{"compound": "Ta3TiC2", "space_group": "Pm", "method": "r2SCAN meta-GGA", "mean distance from the Ti site to its 3 nearest neighbours [Å]": 2.159}